{"formula": "amorphous InGaZnO4 (cooled at 3 K/ps)", "case": "In atom (bonded to 5 O; 1.97 Å from the defect) at an O vacancy (charge +2; the missing O was bonded to 2 In, 1 Ga and 1 Zn; nearest metals In at 2.0 Å, Zn at 2.1 Å, Ga at 2.3 Å, In at 2.8 Å and In at 2.8 Å)", "xc": "HSE06 on r2SCAN geometries", "remark": "such values missed their lab check, which had only other elements; a learned potential made the glass; includes a lasting rearrangement of the glass; the sign means little, as η is near 1", "quadrupole coupling constant C_Q of ¹¹⁵In [MHz]": -170}
{"formula": "amorphous In-Ga-Zn oxide (In:Ga:Zn = 2:1:1)", "case": "In atom (bonded to 6 O; 3.75 Å from the defect) at an O vacancy holding one H (charge -1; as H on metal; the missing O was bonded to 3 In and 1 Zn; nearest metals Ga at 1.6 Å, In at 1.7 Å, In at 2.4 Å, Zn at 3.0 Å and In at 3.6 Å)", "xc": "r2SCAN meta-GGA", "remark": "such values missed their lab check, which had only other elements; a learned potential made the glass; metals trap two of the electrons, and in HSE06 such forms are almost never as stable as charge +1; the sign means little, as η is near 1", "quadrupole coupling constant C_Q of ¹¹⁵In [MHz]": 141, "EFG asymmetry parameter η": 0.93}
{"formula": "am-In2O3", "case": "In atom (with a share of the trapped electrons; neighbours O at 2.10, 2.12, 2.18 and 2.30 Å; nearest metal In at 2.87 Å; 5.38 Å from the defect) at interstitial H (charge -1; as a hydroxyl; nearest metals In at 2.6 Å, In at 2.7 Å, In at 3.0 Å, In at 3.1 Å and In at 3.2 Å)", "xc": "LAK on r2SCAN geometries", "remark": "such values missed their lab check, which had only other elements; a learned potential made the glass; it may ionize in a larger cell; metals trap two of the electrons, and in HSE06 such forms are almost never as stable as charge +1; includes a lasting rearrangement of the glass; the sign means little, as η is near 1", "quadrupole coupling constant C_Q of ¹¹⁵In [MHz]": -181, "EFG asymmetry parameter η": 0.90}
{"formula": "a-In–Ga–Zn–O with cation ratio In:Ga:Zn = 1:1:2", "case": "In atom (bonded to 5 O; 3.16 Å from the defect) at an O vacancy (charge 0; the missing O was bonded to 2 In and 2 Zn; nearest metals Zn at 1.7 Å, In at 2.0 Å, In at 2.1 Å, Zn at 2.4 Å and In at 3.2 Å)", "xc": "LAK on r2SCAN geometries", "remark": "such values missed their lab check, which had only other elements; a learned potential made the glass", "quadrupole coupling constant C_Q of ¹¹⁵In [MHz]": -117}
{"formula": "a-In–Ga–Zn–O with cation ratio In:Ga:Zn = 10:1:1", "case": "In atom (bonded to 6 O at 2.17 to 2.45 Å), pristine structure from quench run 4", "xc": "r2SCAN with semicore states", "remark": "such values missed their lab check, which had only other elements; a learned potential made the glass", "quadrupole coupling constant C_Q of ¹¹⁵In [MHz]": -149}
{"formula": "amorphous In-Ga-O with In:Ga = 3:1", "case": "In atom (bonded to 6 O; to 5 O without the defect; 2.64 Å from the defect) at an O vacancy (charge +2; the missing O was bonded to 3 In; nearest metals In at 2.3 Å, In at 2.5 Å, In at 2.6 Å, In at 2.6 Å and Ga at 3.5 Å)", "xc": "LAK on r2SCAN geometries", "remark": "such values missed their lab check, which had only other elements; a learned potential made the glass", "quadrupole coupling constant C_Q of ¹¹⁵In [MHz]": 117}
{"formula": "a-In–Ga–Zn–O with cation ratio In:Ga:Zn = 4:2:3", "case": "In atom (bonded to 5 O; 3.79 Å from the defect) at an O vacancy (charge 0; the missing O was bonded to 4 In; nearest metals In at 2.2 Å, In at 2.2 Å, In at 2.4 Å, In at 2.4 Å and In at 3.1 Å)", "xc": "HSE06 on r2SCAN geometries", "remark": "such values missed their lab check, which had only other elements; a learned potential made the glass", "quadrupole coupling constant C_Q of ¹¹⁵In [MHz]": -202}
{"formula": "a-In–Ga–Zn–O with cation ratio In:Ga:Zn = 4:1:1", "case": "In atom (bonded to 4 O at 2.05 to 2.10 Å), pristine structure from quench run 3", "xc": "r2SCAN with semicore states", "remark": "such values missed their lab check, which had only other elements; a learned potential made the glass", "quadrupole coupling constant C_Q of ¹¹⁵In [MHz]": 75}
{"formula": "amorphous In-Ga-O with In:Ga = 2:1", "case": "In atom (bonded to 5 O and 1 H; to 5 O without the defect; 2.20 Å from the defect) at interstitial H (charge -1; as H on metal; nearest metals In at 1.8 Å, In at 2.2 Å, In at 2.5 Å, In at 3.0 Å and In at 3.2 Å)", "xc": "HSE06 on r2SCAN geometries", "remark": "such values missed their lab check, which had only other elements; a learned potential made the glass; usually not the lowest form at this charge; includes a lasting rearrangement of the glass", "quadrupole coupling constant C_Q of ¹¹⁵In [MHz]": 148}
{"formula": "a-In–Ga–Zn–O with cation ratio In:Ga:Zn = 3:1:2", "case": "In atom (bonded to 5 O; to 6 O without the defect; 2.45 Å from the defect) at an O vacancy (charge +2; the missing O was bonded to 4 In; nearest metals In at 2.0 Å, In at 2.3 Å, In at 2.4 Å, In at 2.4 Å and Ga at 3.3 Å)", "xc": "LAK on r2SCAN geometries", "remark": "such values missed their lab check, which had only other elements; a learned potential made the glass; includes a lasting rearrangement of the glass", "quadrupole coupling constant C_Q of ¹¹⁵In [MHz]": 177}
{"formula": "amorphous In-Zn-O with In:Zn = 1:3", "case": "In atom (bonded to 5 O; 3.69 Å from the defect) (the lower in coupling of 2 such) at an O vacancy holding one H (charge -1; as H on metal; the missing O was bonded to 1 In and 3 Zn; nearest metals Zn at 1.5 Å, Zn at 1.7 Å, Zn at 1.8 Å, Zn at 2.6 Å and Zn at 2.9 Å)", "xc": "LAK on r2SCAN geometries", "remark": "such values missed their lab check, which had only other elements; a learned potential made the glass; metals trap two of the electrons, and in HSE06 such forms are almost never as stable as charge +1", "quadrupole coupling constant C_Q of ¹¹⁵In [MHz]": -287}
{"formula": "a-In–Ga–Zn–O with cation ratio In:Ga:Zn = 2:1:2", "case": "In atom (bonded to 5 O; 4.00 Å from the defect) at an O vacancy holding one H (charge -1; as H on metal; the missing O was bonded to 3 In; nearest metals In at 2.1 Å, In at 2.1 Å, In at 2.2 Å, Ga at 3.3 Å and In at 3.3 Å)", "xc": "HSE06 on r2SCAN geometries", "remark": "such values missed their lab check, which had only other elements; a learned potential made the glass; metals trap two of the electrons, and in HSE06 such forms are almost never as stable as charge +1", "quadrupole coupling constant C_Q of ¹¹⁵In [MHz]": 242}
{"formula": "a-In–Ga–Zn–O with cation ratio In:Ga:Zn = 5:1:6", "case": "In atom (bonded to 5 O; to 6 O without the defect; 2.56 Å from the defect) at an O vacancy holding two H (charge +2; as one H on metal and a hydroxyl; the missing O was bonded to 1 In, 1 Ga and 1 Zn; nearest metals Zn at 1.7 Å, Ga at 2.0 Å, In at 2.8 Å, Zn at 3.3 Å and Zn at 3.3 Å)", "xc": "HSE06 on r2SCAN geometries", "remark": "such values missed their lab check, which had only other elements; a learned potential made the glass", "quadrupole coupling constant C_Q of ¹¹⁵In [MHz]": -101}
{"formula": "a-In–Ga–Zn–O with cation ratio In:Ga:Zn = 5:1:3", "case": "In atom (bonded to 5 O; 3.00 Å from the defect) at interstitial H (charge -1; as a hydroxyl; nearest metals Zn at 2.7 Å, In at 2.8 Å, In at 2.8 Å, In at 2.8 Å and Zn at 2.9 Å)", "xc": "HSE06 on r2SCAN geometries", "remark": "such values missed their lab check, which had only other elements; a learned potential made the glass; it may ionize in a larger cell; metals trap two of the electrons, and in HSE06 such forms are almost never as stable as charge +1; includes a lasting rearrangement of the glass", "quadrupole coupling constant C_Q of ¹¹⁵In [MHz]": -173}
{"formula": "a-In–Ga–Zn–O with cation ratio In:Ga:Zn = 3:2:1", "case": "In atom (bonded to 5 O; 2.71 Å from the defect) at interstitial H (charge +1; as a hydroxyl; nearest metals In at 2.5 Å, In at 2.7 Å, In at 2.7 Å, In at 2.9 Å and Ga at 2.9 Å)", "xc": "LAK on r2SCAN geometries", "remark": "such values missed their lab check, which had only other elements; a learned potential made the glass", "quadrupole coupling constant C_Q of ¹¹⁵In [MHz]": 198}
{"formula": "amorphous In-Ga-Zn oxide (In:Ga:Zn = 1:1:4)", "case": "In atom (bonded to 5 O; 3.99 Å from the defect) at interstitial H (charge -1; as H on metal; nearest metals Zn at 1.7 Å, Zn at 1.8 Å, Zn at 2.4 Å, Zn at 2.6 Å and Zn at 2.6 Å)", "xc": "LAK on r2SCAN geometries", "remark": "such values missed their lab check, which had only other elements; a learned potential made the glass; usually not the lowest form at this charge", "quadrupole coupling constant C_Q of ¹¹⁵In [MHz]": -198}
{"formula": "amorphous In-Zn-O with In:Zn = 1:1", "case": "In atom (with a share of the trapped electrons; neighbours O at 2.14, 2.17, 2.28, 2.28 and 2.43 Å; nearest metal Zn at 2.78 Å; 1.8 Å from the defect) at an O vacancy (charge 0; the missing O was bonded to 2 In and 1 Zn; nearest metals In at 1.7 Å, Zn at 1.7 Å, In at 1.8 Å, Zn at 3.4 Å and Zn at 3.5 Å)", "xc": "LAK on r2SCAN geometries", "remark": "such values missed their lab check, which had only other elements; a learned potential made the glass", "quadrupole coupling constant C_Q of ¹¹⁵In [MHz]": 219, "EFG asymmetry parameter η": 0.70}
{"formula": "amorphous In-Zn-O with In:Zn = 2:1", "case": "In atom (bonded to 5 O and 1 H; to 5 O without the defect; 2.10 Å from the defect) at interstitial H (charge -1; as H on metal; nearest metals Zn at 1.6 Å, In at 2.1 Å, In at 3.1 Å, In at 3.6 Å and Zn at 3.6 Å)", "xc": "HSE06 on r2SCAN geometries", "remark": "such values missed their lab check, which had only other elements; a learned potential made the glass; usually not the lowest form at this charge", "quadrupole coupling constant C_Q of ¹¹⁵In [MHz]": -216}
{"formula": "a-In–Ga–Zn–O with cation ratio In:Ga:Zn = 2:1:3", "case": "In atom (bonded to 5 O; 2.85 Å from the defect) at interstitial H (charge +1; as a hydroxyl; nearest metals Zn at 2.4 Å, Zn at 2.4 Å, In at 2.7 Å, In at 2.8 Å and In at 2.8 Å)", "xc": "HSE06 on r2SCAN geometries", "remark": "such values missed their lab check, which had only other elements; a learned potential made the glass", "quadrupole coupling constant C_Q of ¹¹⁵In [MHz]": -253}
{"formula": "a-In–Ga–Zn–O with cation ratio In:Ga:Zn = 2:2:1", "case": "In atom (bonded to 5 O; to 4 O without the defect; 2.86 Å from the defect) at interstitial H (charge -1; as a hydroxyl; nearest metals Ga at 2.3 Å, Ga at 2.8 Å, In at 2.9 Å, Zn at 2.9 Å and In at 3.3 Å)", "xc": "HSE06 on r2SCAN geometries", "remark": "such values missed their lab check, which had only other elements; a learned potential made the glass; metals trap two of the electrons, and in HSE06 such forms are almost never as stable as charge +1; includes a lasting rearrangement of the glass", "quadrupole coupling constant C_Q of ¹¹⁵In [MHz]": -226}